Calculated properties

DSH run on BaMgZrSe4 (space group P4/nbm), +2.4% biaxial strain in the (001) plane finished: calculated bandgap energy = 4.20 eV
HSE06 run on monoclinic CaC2-II finished: calculated bandgap energy = 3.23 eV
TASK run on TiN (space group P-62m, No. 189) finished: calculated bandgap energy = 0.00 eV [measured: TiN (rock-salt (B1), Fm-3m): band gap = 0 eV (a metal, no gap)]
rSCAN run on ordered Ga0.5Al0.5N (space group P3m1, No. 156), at the lattice parameters of InAlN2 finished: calculated bandgap energy = 2.10 eV
HSE06 run on ordered Mg0.5Zn1.5Cu (space group P6/mmm, No. 191) finished: calculated bandgap energy = 0.00 eV
r²SCAN+D3(BJ)-ATM run on Ga4PAsSb2 (space group P3m1) finished: calculated bandgap energy = 0.00 eV
HSE06 run on δ-Al3Ni2 (space group P-3m1, No. 164), shear strain of +1.5% between the [0001] and [11-20] directions finished: calculated bandgap energy = 0.00 eV
HSE06+D3 run on orthorhombic Sb2Se3, (100) biaxial strain, ε = -3% finished: calculated bandgap energy = 1.23 eV [measured: unstrained Sb2Se3 (orthorhombic, Pnma): band gap = 1.2 eV (0 K, approximate)]
AM05 run on CaGe2O5 (space group P-1, No. 2) finished: calculated bandgap energy = 2.82 eV
HSE06 run on ordered Cd0.8Mg0.2Te (space group R-3m, No. 166) finished: calculated bandgap energy = 0.00 eV
r2SCAN run on CsTlIn2Br4 (space group P2/m, No. 10) finished: calculated bandgap energy = 2.35 eV
LDA run on Re3Sn (space group Pm-3n, No. 223) finished: calculated bandgap energy = 0.00 eV
r2SCAN run on Na2AuPO4 (space group I-42m, No. 121) finished: calculated bandgap energy = 0.81 eV
DD-RSH-CAM run on Cd2Si2P3As (space group C2, No. 5) finished: calculated bandgap energy = 1.90 eV
LDA run on InGa2AlO6 (space group P1) finished: calculated bandgap energy = 2.47 eV
HSE06 run on BeHg2Zn2Se5 (space group I-4m2, No. 119) finished: calculated bandgap energy = 1.35 eV
vdW-DF3-opt1 run on ReMoS3Te (space group P3m1, No. 156), under 1.5 GPa finished: calculated bandgap energy = 0.00 eV
HSE06 run on Sc2HfCu (space group P4/mmm, No. 123), +1% strain along [001], no Poisson relaxation finished: calculated bandgap energy = 0.00 eV
LAK run on Cs2SrZnI2Br4 (space group I4/mmm) finished: calculated bandgap energy = 3.19 eV
GW (G0W0@PBEsol) run on RbK3Zn2As2H2 (space group Pm, No. 6), -3.6% strain along [001], no Poisson relaxation finished: calculated bandgap energy = 2.50 eV
LDA run on K2BaTa2O7 (space group I4/mmm), on the lattice of K2SrTa2O7 finished: calculated bandgap energy = 1.97 eV
HISS run on InAl3N2As2 (space group P3m1, No. 156), at the lattice parameters of GaAl3N2As2 finished: calculated bandgap energy = 0.00 eV
PBEsol+D3(BJ) run on LiSn (space group P2/m, No. 10) finished: calculated bandgap energy = 0.00 eV [measured: band gap = 0 eV (metallic, no gap)]
r²SCAN+rVV10 run on AlNbO4 (space group Cmmm, No. 65), (100) in-plane biaxial strain of +2%, no out-of-plane cell relaxation finished: calculated bandgap energy = 2.08 eV